- KNa₂Au₃P₂ [R3̄m, No. 166], +3% [11̄00]/[0001] shear strain: DSH theoretical bandgap 1.2 eV